1. wurtzite GaN (P63mc), Sc on Ga's site next to interstitial F, net spin 0 μB at charge +1 and 1 μB at charge 0: DD-r²SCAN (remark: the same atoms are lower as another defect; one charge is never the lowest (negative U); from an extrapolated curve; such values missed their lab check) E$_{rel}$ (q = +1, from the q = 0 geometry) 1.52 eV, E$_{rel}$ (q = 0, from the q = +1 geometry) 3.93 eV
2. InGaZnO4 (P2/m), Li on Zn's site next to N on O's site, with its cations ordered, on the O site with 2 Ga + 2 Zn neighbours at a mean 2.03 Å, net spin 1 μB at charge +1 and 0 μB at charge 0: r2SCAN (remark: one charge is never the lowest (negative U); the spin is unsure; from an extrapolated curve; such values missed their lab check) E$_{rel}$ (q = +1, from the q = 0 geometry) 0.95 eV, S$_{HR}$ in charge state +1, from the geometry of charge state 0 26